Calculated properties

Si(100)-(2×1), with one H on each dimer atom, after adding 2.5 HCl per nm², one impact of a neutral 25 eV Ar atom, normal incidence, impact line 0.89 Å from a H atom 0.8 Å below the top and 0.40 Å from a Si atom 2.1 Å below the top, slab at 0 K, at peak force on the projectile; r2SCAN+rVV10 on r2SCAN geometries (remark: not checked against measurements; one trajectory, not a mean); E_pot relative to the resting slab plus the isolated projectile: 11.54 eV
breakdown of surface-bound SiHCH3 to adsorbed CH3 and SiH fragments on (010)-oriented ScSi (Sc/Si surface termination, unit cell edges c < a < b); harmonic transition-state theory on optB88-vdW//rev-vdW-DF2 (remark: the same calculation in rev-vdW-DF2 missed its lab check on barriers); log10 of the rate constant of the forward reaction in s⁻¹ at 200 °C: 8.4; log10 of the rate constant of the forward reaction in s⁻¹ at 300 °C: 9.3; log10 of the rate constant of the forward reaction in s⁻¹ at 400 °C: 9.9; log10 of the reverse reaction rate per site in s⁻¹ at unit coverages and 300 °C: 5.3
m-zirconium(IV) oxide, Ag_Zr, charge -3, atom: Zr with 7 O at 1.93 to 2.33 Å, 3.9 Å from the defect; r2SCAN ΔSCF (remark: such values missed their lab check, which had only other elements); Zr 3d XPS chemical shift relative to the defect-free host: -0.88 eV; initial-state contribution to the Zr 3d core-level shift relative to the perfect crystal: -0.80 eV; ΔEB(Zr 3d) due to final-state effects (vs. the pristine host): -0.08 eV
the gas-phase ligand exchange NbH2F3 + SiH4 → NbH3F2 + SiH3F; r2SCAN-D4//ωB97X-D3(BJ) (remark: not checked against measurements); activation enthalpy at 298 K relative to the separated reactants on the singlet surface: 41.1 kJ mol⁻¹
gaseous MnH(CO)5, name: pentacarbonylhydridomanganese; binary-encounter-Bethe (BEB) theory on Hartree-Fock orbitals with an ωB97M-V threshold (remark: not checked against measurements; its ionization threshold is unsure); total ionisation cross section σ_ion for 12 eV electrons: 0.794 Å²; total ionisation cross section σ_ion for 15 eV electrons: 1.66 Å²
vacant In site close to the coherent, pseudomorphic In0.5Ga0.5As/InP(001) interface, 0.8 angstroms inside the InP from interface 1, at a site with 2 As and 2 P bonds; HSE06 (remark: one site in one model; one charge is only metastable; the defect moves or rebonds away from this site; a broken-symmetry spin state; this method missed its lab check; includes rebonding); defect transition level above the valence band of In0.5Ga0.5As for charge 0 → -1, without lattice relaxation after the transition: 1.04 eV; relaxation energy after the vertical transition from charge 0 to -1: 0.46 eV; ΔQ (0/-1): 26.6 amu^½ Å
α-cristobalite SiO2(101) with 2.4 –OSiMe3 and 2.4 OH per square nanometre, reaction O-H* + AlMe3 → O-AlMe2* + CH4 (first ligand exchange), periodic cell with a 1.63 nm² cross section; r2SCAN+rVV10; vacuum-referenced highest occupied level of the reacted slab once any volatile product has desorbed: -6.25 eV; lowest unoccupied energy level of the product slab with respect to vacuum, without any gaseous by-product: -0.85 eV; shift in the cell's dipole toward the vacuum after the step and purge of any gaseous product, referenced to the pre-step surface: 0.15 e Å
the aqueous equilibrium [VO(C2HO4)(OH)(H2O)2]⁺ + C2H2O4 ⇌ [VO(C2HO4)(C2H2O4)(OH)(H2O)2]⁺, ligand, in any protonation state: oxalate; r2SCAN-D4/SMD//B3LYP-D4 with 12 explicit outer waters (remark: not checked against measurements, and ωB97M-V/SMD's mean absolute error on binding constants is 2.5 log units; a species often fell apart among outer waters); base-10 logarithm of the equilibrium constant at 25 °C: -3.3
zinc-blende gallium monophosphide (F-43m), S_P–V_Ga, charge 0, spin 1, about C3v symmetry, nucleus: P with 3 Ga at 2.34 to 2.36 Å, with the most spin, mean of 3 alike; r2SCAN on HSE06 geometries; integrated spin magnetization in the atom's Voronoi volume: 0.433 electrons
the gas-phase dissociative ionization e⁻ + Ge(NMe2)4 → Ge(NMe2)3 + NMe2⁺ (rearranged) + 2 e⁻; ωB97M-V//ωB97X-D3(BJ) (remark: not checked against measurements); 0 K thermochemical limit for the reaction: 8.89 eV
In-Ga-Zn oxide (amorphous, 2:3:1 metal atomic ratio), O atom (bonded to 1 In and 2 Ga; 3.92 Å from the defect) (the higher in coupling of 2 such) at interstitial H (charge -1; as a hydroxyl; nearest metals Zn at 2.3 Å, Ga at 2.5 Å, In at 2.7 Å, In at 3.0 Å and Ga at 3.1 Å); LAK on r2SCAN geometries (remark: such values missed their lab check; a learned potential made the glass; it may ionize in a larger cell; metals trap two of the electrons, and in HSE06 such forms are almost never as stable as charge +1; includes a lasting rearrangement of the glass); electric quadrupole coupling constant C_Q of the O-17 nucleus: 3.91 MHz
In-Ga-Zn oxide (amorphous, 1:4:1 metal atomic ratio), O atom (neighbours Ga at 1.84 Å (which has 3 O), Ga at 2.11 Å (4 O), Ga at 2.16 Å (6 O), Ga at 2.19 Å (5 O); 2.23 Å from the defect) at an O vacancy holding one H (charge -1; as H on metal; the missing O was bonded to 1 In and 3 Ga; nearest metals Ga at 1.8 Å, Ga at 2.0 Å, In at 2.5 Å, Ga at 2.5 Å and Ga at 3.1 Å); LAK on r2SCAN geometries (remark: such values missed their lab check; a learned potential made the glass; metals trap two of the electrons, and in HSE06 such forms are almost never as stable as charge +1; the sign means little, as η is near 1); electric quadrupole coupling constant C_Q of the O-17 nucleus: -2.23 MHz; EFG asymmetry parameter η: 0.86
Si_2O≡Si dangling bond near the Si(001)/HfSiO4 interface, 0.6 Å into the Si from interface 2, the lower (001) face of Si against HfSiO4, total charge 0, reaction: Si-H → bare Si + H on a nearby anion; HISS + transition-state theory with a kT/h prefactor (remark: one path at one site in one model; the same calculation in HSE06 missed its lab check); log10(k_forward [s⁻¹]), ZPE included, at 125 °C: -21.2; log10(k_forward [s⁻¹]), ZPE included, at 400 °C: -7.0; base-10 logarithm of the reverse rate constant (s⁻¹) including zero-point energy at 125 °C: 5.4; base-10 logarithm of the reverse rate constant (s⁻¹) including zero-point energy at 400 °C: 8.7
ditungsten nitride (I4_1/amd), suspended (001)-oriented film, 1.18 nm in thickness,, 18-atomic-layer film, top and bottom W-terminated, cut placed 0.14 Å above the next N layer, 300 K, current along whichever in-plane ⟨100⟩ axis conducts more; r2SCAN (remark: not checked against measurements); G_ball/W: 12.0 G₀/nm; ballistic conductance per unit cross-sectional area: 0.790 ×10¹⁵ S/m²; (G_bal/A)/(G_bal/A)_bulk: 0.899; σ/σ_bulk (same constant τ): 0.755
wolfram (Im-3m), random substitution of tungsten by tin, c = 3.0/100 per lattice site; PBEsol; typical Sn–Sn NN distance: 5.35 Å; typical dNN(Sn→W): 2.78 Å; typical W–W NN distance: 2.71 Å
bond scission in SiH2Cl2* yielding SiHCl2* + H* on Si-terminated NiSi2(111) after adsorption of an additional 15.6 Si atoms nm⁻², simulation cell of 1.15 nm² in the surface plane; r2SCAN+rVV10//rev-vdW-DF2 (remark: the same calculation in rev-vdW-DF2 missed its lab check on clean surfaces' barriers); activation energy from the adsorbed reactant: 0.77 eV; TS energy vs. gas-phase reactant: 0.45 eV; transition-state destabilisation relative to the clean surface, both energies referenced to the gas (positive = less stable): 0.26 eV